First-principles data

With HSE06, we obtain for near-interfacial O_i defect in an a-SiO2/a-InGaZnO4 stack (1.8 Å into the amorphous InGaZnO4 from interface 1, bonded to 1 In + 1 Si + 1 Zn at charge +2, bonded to 1 In + 1 Si + 1 Zn at charge -2) (remark: one site in one model; the defect moves or rebonds away from this site; not converged with the cell's size; its depth differs with its charge; this method missed its lab check) a (+2/+1) charge transition level above the VBM of amorphous InGaZnO4 of 0.97 eV, an E_C − E_t (+2/+1, a-InGaZnO4) of 1.65 eV, a (+2/+1) charge transition level above the VBM of amorphous SiO2 of 1.37 eV and an E_C − E_t (+2/+1, a-SiO2) of 6.10 eV.
With HISS, we obtain for V_O + H near the interface of a-HfO2 on a-InGaZnO4 (at a depth of 1.1 Å in amorphous HfO2 from interface 1) (remark: one site in one model; one charge is only metastable; the passivant doesn't stay bonded at the defect; includes a wider rearrangement of the stack; the same calculation in HSE06 missed its lab check) a (+3/+1) charge transition level above the VBM of amorphous InGaZnO4 of 4.47 eV.
With TASK, we obtain for C_O with added H near the a-Al2O3/a-InGaZnO4 interface (at a depth of 0.1 Å in amorphous InGaZnO4 from interface 2) (remark: one site in one model; a metastable level in HSE06; the glass itself may hold the carrier; the passivant doesn't stay bonded at the defect; its depth differs with its charge; the same calculation in HSE06 missed its lab check) a (+1/0) charge transition level above the VBM of amorphous InGaZnO4 of 1.69 eV.